Computed values

| crystal | space group | theory | Debye temperature ΘD from the average sound velocity [K] |
|---|---|---|---|
| MgHg3Se4 | Pm-3m | PET-OMat-S (machine-learned potential) | 197.6 |
| ZrNbAl6 | C2/m | DFT (PBEsol) | 610.8 |